According to TASK, interstitial O near the interface of amorphous Al2O3 on amorphous In3GaZn2O8 (2.5 Å into the amorphous In3GaZn2O8 from interface 2, bonded to 1 Ga + 2 In + 1 Zn at charge +1, bonded to 3 In + 1 Zn at charge -2) (remark: one site in one model; the same calculation in HSE06 missed its lab check) has a thermodynamic charge-state transition energy (0/-2) measured from the valence band top of amorphous In3GaZn2O8 of 1.03 eV.